Task: estimate the r2SCAN+rVV10 with HSE06 band edges result for V on Bi's site in bismuthinite (Bi2S3) (Pnma) (site 4c at 0.01 0.25 0.17, in the growth that favours it most).
Answer: formation energy at the VBM for charge state +2 -0.56 eV, formation energy at the VBM for charge state +1 0.31 eV, formation energy at the VBM for charge state 0 1.32 eV, formation energy at the VBM for charge state -1 2.69 eV and formation energy at the VBM for charge state -2 4.95 eV

Task: estimate the r2SCAN result for the (0001) surface of YScO3 (R-3) (ending in Sc over 3 O).
Answer: lowest empty surface level below the bottom of the conduction band 1.70 eV and mean in-plane tensile surface stress -2.6 N/m